Computed values

LDA+SOC run on FrCdICl2 (space group P4/mmm, No. 123) finished: polycrystalline transverse sound velocity = 1.649 km/s, Debye temperature ΘD from the average sound velocity = 174.5 K
MACE-MPA-0 (machine-learned potential) run on Zr4Si3GeTe2Se2 (space group Fmm2, No. 42) (remark: doubtful: it relaxed to a cell whose proportions differ from the given one's by over 8%) finished: polycrystalline transverse sound velocity = 3.295 km/s, Debye temperature ΘD from the average sound velocity = 399.2 K